C7H5P (Pc), on the lattice of C7H5As; rVV10 (remark: doubtful); hole effective mass (harmonic mean over directions): 2.985 m_0
La2P2Pt (No. 194); MS0 (remark: doubtful: it includes the strain energy of another functional's geometry); E_f: -1.52 eV/atom